{"formula": "the reaction CH3CH(CH3)CH3* → CH3C(CH3)CH3* + H* on Ru(0001)", "xc": "harmonic transition-state theory on r²SCAN+rVV10//rev-vdW-DF2", "remark": "the same calculation in rev-vdW-DF2 missed its lab check on barriers", "log10 k_fwd (s⁻¹) at 200 °C": 6.1, "log10 k_fwd (s⁻¹) at 300 °C": 7.2, "log10 k_fwd (s⁻¹) at 400 °C": 8.0, "log10 of the reverse rate constant in s⁻¹ at 300 °C, per site at unit coverages": 5.8, "log10 of the reaction probability per incident gas molecule at 300 °C": -2.3}